First-principles data

Q: What does LAK on r2SCAN geometries give for interstitial H (charge 0; as H on metal; nearest metals Zn at 1.7 Å, Zn at 1.7 Å, Ga at 2.8 Å, In at 3.1 Å and In at 3.2 Å) in InGaZnO4 quenched into the amorphous state at 3 K ps⁻¹ (remark: not checked against measurements; a learned potential made the glass; the structure isn't a minimum in HSE06; this form is never the stable one in HSE06)?
A: The standard deviation of the whole ESR pattern from In, Ga and H hyperfine splittings is 15.9 mT, the standard deviation of the whole ESR pattern from In, Ga and H hyperfine splittings (without the nucleus that adds most) is 10.4 mT and the participation ratio of the spin (as a share of a cell of about 170 atoms) is 0.045.